- I-Cu₂WS₄ [I4̄2m, no. 121]: r²SCAN calculated minimum direct energy gap 2.03 eV
- TaWC₂ [P6₃/mmc, no. 194]: r2SCAN+rVV10 volume per atom 11 A^3/atom